Simulation summary

Compound, Symmetry, System, Theory, Remark, Result
Ti2Nb, I4/mmm, -, PBEsol, -, average DOS within approximately ±0.2 eV of the Fermi level 1.616 states/eV per atom; average electron speed at the Fermi level 2.839 10⁵ m/s
C40 TiSi2, P6222, "(11-20) surface, 8.6 Å film", r²SCAN-L, -, average DOS within approximately ±0.2 eV of the Fermi level 0.535 states/eV per atom
NbPtGe, Pnma, "(010) surface, 5.9 Å film", PBEsol, -, average DOS within approximately ±0.2 eV of the Fermi level 0.788 states/eV per atom
PdZrHfMg (110), P4mm, 11.5 Å thick film, HISS, -, average DOS within approximately ±0.2 eV of the Fermi level 0.602 states/eV per atom
CuRh2Mg3 (110), P4/mmm, 8.9 Å thick film, PBEsol, -, average DOS within approximately ±0.2 eV of the Fermi level 0.525 states/eV per atom
Ga2InPd8 (001), Immm, 12.1 Å thick film, HSEsol, -, average DOS within approximately ±0.2 eV of the Fermi level 0.232 states/eV per atom
Co3Hf2Ge, -, "slab cut parallel to the (10-10) plane, ca. 9 Å thick, in the ordered crystal's own setting, outermost Co sites occupied by Cu", PBEsol, -, average DOS within approximately ±0.2 eV of the Fermi level 0.807 states/eV per atom
Sn2AuSb (11-20), R3m, 4.1 Å thick film, HSE06, -, average DOS within approximately ±0.2 eV of the Fermi level 0.345 states/eV per atom
Mn2Fe4Co, R3m, "(11-20) surface, 4.9 Å film", r²SCAN, -, average DOS within approximately ±0.2 eV of the Fermi level 0.634 states/eV per atom; DOS spin polarization near EF -49.61 %; maximum atom-resolved spin moment 4.174 Bohr magnetons
VRuAg2, P4/nmm, "(101) surface, 8.6 Å film", PBEsol, -, average DOS within approximately ±0.2 eV of the Fermi level 0.493 states/eV per atom
Pt3Ni4, R3m, "(11-20) surface, 5.3 Å film", r²SCAN, -, average DOS within approximately ±0.2 eV of the Fermi level 0.688 states/eV per atom; DOS spin polarization near EF -41.22 %; maximum atom-resolved spin moment 1.259 Bohr magnetons
BiMg8 (100), I4/mmm, 9.7 Å thick film, r²SCAN, -, average DOS within approximately ±0.2 eV of the Fermi level 0.418 states/eV per atom
Y2MgCa, P4/mmm, -, WC, -, average DOS within approximately ±0.2 eV of the Fermi level 1.183 states/eV per atom; average electron speed at the Fermi level 1.804 10⁵ m/s
Ti4Co, I4/m, "(100) surface, 7.0 Å film", BEEF-vdW, -, average DOS within approximately ±0.2 eV of the Fermi level 1.272 states/eV per atom
Bi2AuCa (101), P4/nmm, 12.6 Å thick film, HISS, -, average DOS within approximately ±0.2 eV of the Fermi level 0.304 states/eV per atom
Al3RhRu2 (110), P4/mmm, 8.4 Å thick film, HSE06, -, average DOS within approximately ±0.2 eV of the Fermi level 0.364 states/eV per atom
MgTaPt2, P4/mmm, "(110) surface, 6.1 Å film", rev-vdW-DF2, doubtful, average DOS within approximately ±0.2 eV of the Fermi level 0.586 states/eV per atom
Cu2Al, -, "(001) film, about 11 Å thick, with Sn for the outermost Al", r²SCAN, -, average DOS within approximately ±0.2 eV of the Fermi level 0.309 states/eV per atom
PdIrNb2, P4/mmm, -, LDA, -, average DOS within approximately ±0.2 eV of the Fermi level 0.804 states/eV per atom; average electron speed at the Fermi level 5.059 10⁵ m/s
Al2Fe3B2 (110), Cmmm, 8.5 Å thick film, PBEsol, -, average DOS within approximately ±0.2 eV of the Fermi level 0.693 states/eV per atom; DOS spin polarization near EF -14.67 %; maximum atom-resolved spin moment 2.154 Bohr magnetons
hafnium nitride (10-10), P6_3/mmc, 5.4 Å thick film, PBEsol, -, average DOS within approximately ±0.2 eV of the Fermi level 0.498 states/eV per atom
Ni4Pd3Co2 (001), C2/m, 11.0 Å thick film, PBEsol, -, average DOS within approximately ±0.2 eV of the Fermi level 1.295 states/eV per atom; DOS spin polarization near EF -74.70 %; maximum atom-resolved spin moment 2.065 Bohr magnetons
YHfSb, P4/nmm, "(001) surface, 8.1 Å film", HSE12s, doubtful, average DOS within approximately ±0.2 eV of the Fermi level 0.504 states/eV per atom
Y5RuCu4, -, "(110) film, about 7 Å thick", optPBE-vdW, -, average DOS within approximately ±0.2 eV of the Fermi level 0.846 states/eV per atom